Computed values

[r²SCAN] monoclinic LuAgV₂Te₄ (lutetium silver vanadium telluride) (space group P2₁/m): density = 7.09 g/cm³, energy above competing phases = 42 meV/atom, cohesive energy = 3.99 eV/atom
[r2SCAN+rVV10] rhombohedral AgNbS₂ (silver niobium sulfide) (space group R3m): density = 5.95 g/cm³, energy above competing phases = 12 meV/atom, cohesive energy = 4.94 eV/atom, states at Fermi level = 0.07 per eV per atom
[r²SCAN] SmRhSe3 (space group Pnma): density = 7.65 g/cm³, energy above competing phases = 18 meV/atom
[r²SCAN] rhombohedral ordered Ta₁.₅Nb₁.₅Sn (space group R32): density = 11.82 g/cm³, energy above competing phases = 7 meV/atom, cohesive energy = 6.36 eV/atom, states at Fermi level = 1.44 per eV per atom
[r2SCAN+U] tetragonal Nb₇V₂O₁₀ (niobium vanadium oxide) (space group P4/mmm): density = 6.73 g/cm³, energy above competing phases = 36 meV/atom, states at Fermi level = 0.34 per eV per atom
[r2SCAN+rVV10] CdAs4 (space group P41212): density = 5.67 g/cm³, energy above competing phases = -1 meV/atom, cohesive energy = 2.79 eV/atom
[r²SCAN] Mn2Fe2AsSe2 (space group P21/m): density = 6.16 g/cm³, energy above competing phases = 62 meV/atom, cohesive energy = 3.90 eV/atom, states at Fermi level = 0.20 per eV per atom
[r2SCAN+rVV10] monoclinic La₄GaTe₃ (lanthanum gallium telluride) (space group P2/c): density = 6.25 g/cm³, energy above competing phases = 9 meV/atom, cohesive energy = 4.99 eV/atom, states at Fermi level = 0.38 per eV per atom
[PBEsol] tetragonal Hf₂ZrMoO (hafnium zirconium molybdenum oxide) (space group P4/mmm): density = 11.44 g/cm³, energy above competing phases = 40 meV/atom, states at Fermi level = 0.80 per eV per atom
[r2SCAN+U+rVV10] trigonal Mg₇MnO₆(AsO₄)₂ (space group P3): density = 3.89 g/cm³, energy above competing phases = 98 meV/atom
[r²SCAN] rhombohedral GaGe₂Si₄As (space group R3m): density = 3.91 g/cm³
[r2SCAN+rVV10] ReGa2Sn (space group P42/mnm): density = 9.39 g/cm³, cohesive energy = 4.36 eV/atom
[r²SCAN] V3GaC2 (space group P63/mmc): density = 6.31 g/cm³, energy above competing phases = -4 meV/atom, cohesive energy = 5.95 eV/atom, states at Fermi level = 0.57 per eV per atom
[r2SCAN+rVV10] hexagonal Ga₂S (gallium sulfide) (space group P6₃/mmc): density = 5.15 g/cm³, energy above competing phases = 319 meV/atom, cohesive energy = 3.24 eV/atom, states at Fermi level = 0.24 per eV per atom [measured: Ga2S (hexagonal): density 4.18 g/cm³]
[r²SCAN] cubic Lu-Pt-Sn compound LuPtSn (space group F-43m): density = 11.65 g/cm³, energy above competing phases = 12 meV/atom, cohesive energy = 5.51 eV/atom, states at Fermi level = 0.82 per eV per atom
[r2SCAN+U] monoclinic MnRhO₄ (manganese rhodium oxide) (space group P2₁/c): density = 6.24 g/cm³, energy above competing phases = 21 meV/atom, states at Fermi level = 0.11 per eV per atom
[r²SCAN] Pt3Al4Si4 (space group Ibam): density = 7.46 g/cm³, energy above competing phases = 292 meV/atom, cohesive energy = 4.97 eV/atom, states at Fermi level = 0.21 per eV per atom
[r2SCAN+rVV10] tetragonal Li₂CaYPd₂PbBi (space group P-4m2): density = 8.07 g/cm³, energy above competing phases = 98 meV/atom, cohesive energy = 3.75 eV/atom
[r²SCAN] trigonal Sc₈N₇ (scandium nitride) (space group P-3m1): density = 4.12 g/cm³, energy above competing phases = 26 meV/atom, cohesive energy = 6.41 eV/atom, states at Fermi level = 0.15 per eV per atom
[r2SCAN+U] hexagonal WO₂ (tungsten oxide) (space group P6₃/mmc): density = 9.95 g/cm³ [measured: WO2 (monoclinic, P21/c): density 10.8 g/cm³ (298 K)]
[r²SCAN] tetragonal Cu-Zn-Ga compound Cu₃ZnGa₃ (space group P4mm): density = 7.95 g/cm³, cohesive energy = 3.16 eV/atom, states at Fermi level = 0.231 per eV per atom
[r²SCAN] MgAl2TiN4 (space group Pc): density = 3.34 g/cm³, cohesive energy = 5.62 eV/atom
[r²SCAN] tetragonal CuAlS₂ (copper aluminum sulfide) (space group P-42c): density = 3.50 g/cm³, energy above competing phases = 6 meV/atom [measured: CuAlS2 (chalcopyrite, I-42d): density 3.47 g/cm³]
[r2SCAN+rVV10] monoclinic Li₅Nb₅Rh₅Tl₂In₃ (space group C2): density = 9.35 g/cm³, energy above competing phases = 51 meV/atom, cohesive energy = 4.54 eV/atom
[r2SCAN+rVV10] orthorhombic Cs₂Te₃ (cesium telluride) (space group Cmc2₁): density = 4.81 g/cm³, cohesive energy = 2.72 eV/atom
[r²SCAN] tetragonal Cs-Au-Zn compound CsAu₂Zn₂ (space group I4/mmm): density = 7.83 g/cm³, energy above competing phases = 110 meV/atom, cohesive energy = 2.26 eV/atom, states at Fermi level = 0.27 per eV per atom
[r²SCAN] fluorite-type PtSn2 (space group Fm-3m): density = 10.54 g/cm³, energy above competing phases = -10 meV/atom, cohesive energy = 4.47 eV/atom, states at Fermi level = 0.30 per eV per atom
[r2SCAN+rVV10] rhombohedral Pd₄Cu₃H₃ (palladium copper hydride) (space group R3): density = 10.11 g/cm³, energy above competing phases = 63 meV/atom, cohesive energy = 3.77 eV/atom, states at Fermi level = 0.27 per eV per atom
[r2SCAN+U] CuO (space group Pbam): density = 6.27 g/cm³, energy above competing phases = 20 meV/atom [measured: CuO (C2/c): density 6.48 g/cm³]
[r²SCAN] hexagonal Li-Pd-Sn compound LiPdSn (space group P6₃/mmc): density = 7.43 g/cm³, cohesive energy = 3.55 eV/atom, states at Fermi level = 0.302 per eV per atom
[r²SCAN] monoclinic Al₂SnO₅ (aluminum tin oxide) (space group C2/c): density = 5.25 g/cm³, energy above competing phases = 62 meV/atom, cohesive energy = 5.77 eV/atom
[r2SCAN+U] monoclinic VO(SO₄) (space group C2): density = 3.43 g/cm³, energy above competing phases = 20 meV/atom [measured: VO(SO4) (α, P4/n): density 3.36 g/cm³ (powder, X-ray density)]